First-principles data

* BaAg₃Ga₄ intermetallic (P4/mmm): PET-OMat-S (machine-learned potential) cell volume per atom 22.8 Å3/atom
* Fe6PtPd5 (P4/mmm), -0.8% uniaxial strain along [100]: EAM (force field) cell volume per atom 13.2 Å3/atom